DFT results

Calculations on fergusonite LuTaO4 (C2/c) with DFT-PBEsol yield an energy per atom referenced to the P-4m2 structure of -163.6 meV/atom.